Calculated properties

Within rev-vdW-DF2, the reaction HCHO* → HCO* + H* on Ru(0001) precovered with 3.1 Me-amd per nm² (1.59 nm² cell, Me-amd: N,N'-dimethylacetamidinate) (remark: this method missed its lab check on clean surfaces' barriers; an adsorbed state may be short-lived) is found to have an ETS − E(separately adsorbed products) of 0.42 eV.
Within r2SCAN+rVV10//rev-vdW-DF2, the reaction NiCl2* → NiCl* + Cl* on Si-terminated NiSi2(111) precovered with 7.8 H per nm² (1.15 nm² cell) (remark: the same calculation in rev-vdW-DF2 missed its lab check on clean surfaces' barriers; an adsorbed state may be short-lived; the layer rearranges into a higher form than its reference, and a lower one may exist) is found to have an ETS − E(separately adsorbed products) of 0.79 eV.